ZnNbF6 [I4/m] | PET-MAD, harmonic, on a structure that the potential relaxed and DFT didn't | lowest zone-center optical phonon frequency (MLIP, imaginary shown as negative): 23 cm-1 | highest zone-centre mode wavenumber from an ML force field neglecting LO/TO splitting: 596 cm-1 | lowest cell-doubling zone-boundary phonon frequency (MLIP, imaginary modes shown as negative): -26 cm-1 | wavenumber of the largest imaginary mode from a machine-learned force field (written as negative, 0 if absent): -26 cm-1 | MLIP maximum phonon frequency: 596 cm-1
SrGa2Sn3 [Pmc21] | PET-MAD, harmonic, on a structure that the potential relaxed and DFT didn't | lowest zone-center optical phonon frequency (MLIP, imaginary shown as negative): 39 cm-1 | highest zone-centre mode wavenumber from an ML force field neglecting LO/TO splitting: 218 cm-1 | lowest cell-doubling zone-boundary phonon frequency (MLIP, imaginary modes shown as negative): 23 cm-1 | wavenumber of the largest imaginary mode from a machine-learned force field (written as negative, 0 if absent): 0 cm-1 | MLIP maximum phonon frequency: 218 cm-1 | ⟨ωph⟩ (ML potential): 124 cm-1
monoclinic NiInC [Pm] | PET-MAD, harmonic, on a structure that the potential relaxed and DFT didn't | lowest zone-center optical phonon frequency (MLIP, imaginary shown as negative): 8 cm-1 | highest zone-centre mode wavenumber from an ML force field neglecting LO/TO splitting: 1494 cm-1 | lowest cell-doubling zone-boundary phonon frequency (MLIP, imaginary modes shown as negative): 1 cm-1 | wavenumber of the largest imaginary mode from a machine-learned force field (written as negative, 0 if absent): 0 cm-1 | MLIP maximum phonon frequency: 1558 cm-1 | ⟨ωph⟩ (ML potential): 402 cm-1
orthorhombic Zn4HfN4 [Cmcm] | PET-MAD, harmonic, on a structure that the potential relaxed and DFT didn't | lowest zone-center optical phonon frequency (MLIP, imaginary shown as negative): 85 cm-1 | highest zone-centre mode wavenumber from an ML force field neglecting LO/TO splitting: 725 cm-1 | lowest cell-doubling zone-boundary phonon frequency (MLIP, imaginary modes shown as negative): 66 cm-1 | wavenumber of the largest imaginary mode from a machine-learned force field (written as negative, 0 if absent): 0 cm-1 | MLIP maximum phonon frequency: 730 cm-1 | ⟨ωph⟩ (ML potential): 313 cm-1
monoclinic Mg4SnB2 [Cm] | PET-MAD, harmonic, on a structure that the potential relaxed and DFT didn't | lowest zone-center optical phonon frequency (MLIP, imaginary shown as negative): 29 cm-1 | highest zone-centre mode wavenumber from an ML force field neglecting LO/TO splitting: 690 cm-1 | lowest cell-doubling zone-boundary phonon frequency (MLIP, imaginary modes shown as negative): 16 cm-1 | wavenumber of the largest imaginary mode from a machine-learned force field (written as negative, 0 if absent): 0 cm-1 | MLIP maximum phonon frequency: 693 cm-1 | ⟨ωph⟩ (ML potential): 273 cm-1
Y2C3Sb [C2/m] | PET-MAD, harmonic, on a structure that the potential relaxed and DFT didn't | lowest zone-center optical phonon frequency (MLIP, imaginary shown as negative): 27 cm-1 | highest zone-centre mode wavenumber from an ML force field neglecting LO/TO splitting: 1635 cm-1 | lowest cell-doubling zone-boundary phonon frequency (MLIP, imaginary modes shown as negative): -27 cm-1 | wavenumber of the largest imaginary mode from a machine-learned force field (written as negative, 0 if absent): -27 cm-1 | MLIP maximum phonon frequency: 1635 cm-1
tetragonal ZrVGe2 [P4/nmm] | PET-OMat, harmonic, on a structure that the potential relaxed and DFT didn't | lowest zone-center optical phonon frequency (MLIP, imaginary shown as negative): 99 cm-1 | highest zone-centre mode wavenumber from an ML force field neglecting LO/TO splitting: 295 cm-1 | lowest cell-doubling zone-boundary phonon frequency (MLIP, imaginary modes shown as negative): 61 cm-1 | wavenumber of the largest imaginary mode from a machine-learned force field (written as negative, 0 if absent): 0 cm-1 | MLIP maximum phonon frequency: 296 cm-1 | ⟨ωph⟩ (ML potential): 184 cm-1
orthorhombic Li3NbO3 [Pmn21] | PET-MAD, harmonic, on a structure that the potential relaxed and DFT didn't | lowest zone-center optical phonon frequency (MLIP, imaginary shown as negative): 25 cm-1 | highest zone-centre mode wavenumber from an ML force field neglecting LO/TO splitting: 731 cm-1 | lowest cell-doubling zone-boundary phonon frequency (MLIP, imaginary modes shown as negative): 10 cm-1 | wavenumber of the largest imaginary mode from a machine-learned force field (written as negative, 0 if absent): 0 cm-1 | MLIP maximum phonon frequency: 779 cm-1 | ⟨ωph⟩ (ML potential): 405 cm-1